Computed values

Formula & Space group & Method & Average volume per atom [Å3/atom] \\
\hline
NiPdGe2 & Pmn21 & DFT (PBEsol) & 14.7 \\